r2SCAN+rVV10 run on HfGeF₈ (#15) finished: bulk modulus K = 44 GPa
PBE run on rammelsbergite (NiAs₂) (#58) finished: bulk modulus K = 114 GPa
r2SCAN run on K2CdNiF6 (Fm-3m) finished: bulk modulus K = 77 GPa
PBE run on TiOs3 (Pm-3m) finished: bulk modulus K = 307 GPa
PBE run on LaNi₂Sn₂ (#11) finished: bulk modulus K = 92 GPa
r2SCAN run on Hf3ZrBN3 (Pm-3m) finished: bulk modulus K = 246 GPa
r2SCAN run on Gd₂Ru₆Zn₁₁ (#166) finished: bulk modulus K = 108 GPa
r2SCAN run on Li₃Ge₂Si₄N₉ (#8) finished: bulk modulus K = 156 GPa
PBE run on CePt₂B (#180) finished: bulk modulus K = 140 GPa
r2SCAN run on DyNiSn (#62) finished: bulk modulus K = 99 GPa
r2SCAN+rVV10 run on NaF₂ (#2) finished: bulk modulus K = 26 GPa
r2SCAN run on CaBeC (P63/mmc) finished: bulk modulus K = 109 GPa